Computed values

1. K4PbO3 (P21): PBEsol density 3.67 g/cm³